Computed values

crystal	symmetry	method	result
hexagonal CGaSc3	P63/mmc, #194	DFT-HSE06	formation energy per atom -0.7 eV atom⁻¹
tetragonal AlBCo	P4/nmm, #129	DFT-HSE06	computed E_gap 0.0 eV